Calculations on Hf_Al in cubic GaAl3P4 (P-43m, #215) (an ordered alloy) with r²SCAN yield a unpaired electrons (charge +1) of 0.0 and a unpaired electrons (charge 0) of 1.
Calculations on Ru_i in cubic Ga3AlP4 (P-43m, #215) (an ordered alloy) with r²SCAN (remark: the spin is unsure; a lower state may be missing) yield a unpaired electrons (charge +2) of 0.0, a unpaired electrons (charge +1) of 1, a unpaired electrons (charge 0) of 2, a unpaired electrons (charge -1) of 1, a unpaired electrons (charge -2) of 0.0 and a local moment on the Ru atom (charge +1, in its PAW sphere) of 0.72 μB.